DFT results

| crystal | space group | method | E_form [eV per atom] |
|---|---|---|---|
| L21 SnCrRu2 | - | DFT-r2SCAN | -0.14 |
| C10H10N4O2 | P-1 | r2SCAN+rVV10 | -0.11 |